Calculated properties

compound & space group & system & expt. & method & result \\
\hline
InSH & Pm & - & - & rev-vdW-DF2 & D$_{calc}$ 3.593 g/cm^3; nearest-neighbor distance averaged over all atoms 1.944 Å; lattice parameter a 3.879 Å; cell parameter along the c axis 3.880 Å; lattice parameter β (conventional cell) 119.9 degrees; mean In-site bond distance (CN = 4) 2.605 Å \\
Na3ClBr2 & P-3m1 & - & - & HSE06 hybrid DFT & D$_{calc}$ 2.877 g/cm^3; nearest-neighbor distance averaged over all atoms 2.925 Å; lattice parameter a 4.157 Å; cell parameter along the c axis 10.19 Å; mean Na-site bond distance (CN = 6) 2.941 Å \\
Au$_4$Mn$_2$Zn$_3$ & C2/m, #12 & - & - & r2SCAN meta-GGA & D$_{calc}$ 12.70 g/cm^3; nearest-neighbor distance averaged over all atoms 2.673 Å; lattice parameter a 8.443 Å; lattice parameter b 4.146 Å; cell parameter along the c axis 8.368 Å; lattice parameter β (conventional cell) 102.5 degrees \\
CsAlTe2 & C2/c & - & - & HSE06 hybrid DFT & D$_{calc}$ 4.019 g/cm^3; nearest-neighbor distance averaged over all atoms 2.978 Å; lattice parameter a 8.455 Å; lattice parameter b 13.46 Å; cell parameter along the c axis 6.576 Å; lattice parameter β (conventional cell) 113.5 degrees \\
CuNbSe$_3$ & R$\bar{3}$, #148 & - & - & r2SCAN meta-GGA & D$_{calc}$ 6.292 g/cm^3; nearest-neighbor distance averaged over all atoms 2.510 Å; lattice parameter a 6.382 Å; cell parameter along the c axis 17.66 Å; mean Se-site bond distance (CN = 3) 2.563 Å \\
HfPd2Cu & P4/mmm & - & - & r2SCAN meta-GGA & D$_{calc}$ 12.10 g/cm^3; nearest-neighbor distance averaged over all atoms 2.709 Å; lattice parameter a 3.343 Å; cell parameter along the c axis 5.584 Å; minimum nearest-neighbour distance for Pd 2.673 Å \\
AgBi$_2$PSe$_2$ & I$\bar{4}$m2, #119 & - & - & r2SCAN meta-GGA & D$_{calc}$ 6.077 g/cm^3; nearest-neighbor distance averaged over all atoms 2.737 Å; lattice parameter a 4.590 Å; mean Bi-site bond distance (CN = 4) 2.828 Å \\
PbHg4SSe4 & R3m & - & - & r2SCAN meta-GGA & D$_{calc}$ 9.306 g/cm^3; nearest-neighbor distance averaged over all atoms 2.863 Å; lattice parameter a 4.095 Å; cell parameter along the c axis 50.04 Å; mean Hg-site bond distance (CN = 6) 2.868 Å \\
ZnSc2GeN4 & I-42m & - & - & GGA-PBEsol & D$_{calc}$ 4.612 g/cm^3; nearest-neighbor distance averaged over all atoms 1.955 Å; lattice parameter a 4.712 Å; cell parameter along the c axis 9.207 Å; mean Sc-site bond distance (CN = 4) 2.069 Å \\
Ag$_2$Al$_3$Ni & P3m1, #156 & - & - & GGA-PBEsol & D$_{calc}$ 6.521 g/cm^3; nearest-neighbor distance averaged over all atoms 2.627 Å; lattice parameter a 2.862 Å; cell parameter along the c axis 12.76 Å; mean Ni-site bond distance (CN = 12) 2.700 Å \\
Na2LiCu3Si6 & R32 & - & - & r2SCAN meta-GGA & D$_{calc}$ 2.651 g/cm^3; nearest-neighbor distance averaged over all atoms 2.453 Å; lattice parameter a 6.825 Å; cell parameter along the c axis 19.20 Å; Si-site bond distance averaged over the first neighbor shell 2.265 Å \\
HgI & Pm$\bar{3}$m, #221 & at 0.5 GPa & HgI (tetragonal, I4/mmm) at ambient pressure: density 7.7 g/cm³ (298 K) & r2SCAN+D3(BJ) & D$_{calc}$ 9.095 g/cm^3; nearest-neighbor distance averaged over all atoms 3.387 Å; minimum nearest-neighbour distance for Hg 3.387 Å \\
O$_6$SbScY$_2$ & R3, #146 & - & - & r2SCAN meta-GGA & D$_{calc}$ 5.325 g/cm^3; nearest-neighbor distance averaged over all atoms 2.157 Å; lattice parameter a 5.791 Å; cell parameter along the c axis 28.38 Å; mean Y-site bond distance (CN = 6) 2.294 Å \\
CoFeHfIn & F$\bar{4}$3m, #216 & - & - & GGA-PBEsol & D$_{calc}$ 11.74 g/cm^3; nearest-neighbor distance averaged over all atoms 2.656 Å; lattice parameter a 6.135 Å; mean Hf-site bond distance (CN = 8) 2.656 Å \\
CeSn & P63/mmc & - & - & GGA-PBEsol & D$_{calc}$ 6.791 g/cm^3; nearest-neighbor distance averaged over all atoms 3.168 Å; lattice parameter a 4.351 Å; cell parameter along the c axis 7.721 Å; minimum nearest-neighbour distance for Sn 3.168 Å \\
Bi$_5$SY$_6$ & C2/m, #12 & - & - & r2SCAN meta-GGA & D$_{calc}$ 7.471 g/cm^3; nearest-neighbor distance averaged over all atoms 3.037 Å; lattice parameter a 7.607 Å; lattice parameter b 13.14 Å; cell parameter along the c axis 7.598 Å; lattice parameter β (conventional cell) 109.5 degrees \\
Ag$_6$PSbSe$_6$ & R3, #146 & - & - & r2SCAN meta-GGA & D$_{calc}$ 6.187 g/cm^3; nearest-neighbor distance averaged over all atoms 2.506 Å; lattice parameter a 11.44 Å; cell parameter along the c axis 9.046 Å; mean Se-site bond distance (CN = 4) 2.618 Å \\
BeCdHgS3 & Cm & - & - & HSE06 hybrid DFT & D$_{calc}$ 5.444 g/cm^3; nearest-neighbor distance averaged over all atoms 2.257 Å; lattice parameter a 13.00 Å; lattice parameter b 3.853 Å; cell parameter along the c axis 5.652 Å; lattice parameter β (conventional cell) 115.7 degrees \\
As$_2$HfMgTi$_2$ & I4mm, #107 & - & - & r2SCAN meta-GGA & D$_{calc}$ 7.033 g/cm^3; nearest-neighbor distance averaged over all atoms 2.705 Å; lattice parameter a 3.881 Å; cell parameter along the c axis 14.05 Å; mean As-site bond distance (CN = 9) 2.747 Å \\
La2HfO2 & I4/mmm & - & - & r2SCAN meta-GGA & D$_{calc}$ 6.329 g/cm^3; nearest-neighbor distance averaged over all atoms 2.670 Å; lattice parameter a 3.949 Å; cell parameter along the c axis 16.43 Å; mean Hf-site bond distance (CN = 20) 4.204 Å \\
KHCO$_3$ & P$\bar{1}$, #2 & - & - & r2SCAN meta-GGA & D$_{calc}$ 2.214 g/cm^3; nearest-neighbor distance averaged over all atoms 1.419 Å; lattice parameter a 3.674 Å; lattice parameter b 5.624 Å; cell parameter along the c axis 7.852 Å; mean C-site bond distance (CN = 3) 1.295 Å \\
CoHfInPd & P$\bar{4}$3m, #215 & - & - & GGA-PBEsol & D$_{calc}$ 11.97 g/cm^3; nearest-neighbor distance averaged over all atoms 2.702 Å; lattice parameter a 6.337 Å \\
Mn$_2$Zr$_7$ & C2/m, #12 & - & - & r2SCAN meta-GGA & D$_{calc}$ 6.834 g/cm^3; nearest-neighbor distance averaged over all atoms 2.724 Å; lattice parameter a 11.07 Å; lattice parameter b 3.287 Å; cell parameter along the c axis 10.57 Å; lattice parameter β (conventional cell) 109.0 degrees \\
Cr5Ni3 & Cmmm & - & - & GGA-PBEsol & D$_{calc}$ 8.368 g/cm^3; nearest-neighbor distance averaged over all atoms 2.428 Å; lattice parameter a 6.911 Å; lattice parameter b 7.298 Å; cell parameter along the c axis 3.432 Å; mean Ni-site bond distance (CN = 14) 2.613 Å \\